First-principles data

Formula  Symmetry  System  Method  Result
Sc2MgO  R-3m  -  GGA-PBEsol  bulk modulus 81 GPa
Y6Ir5  Immm  (011) surface  r2SCAN meta-GGA  surface energy 1.46 J/m2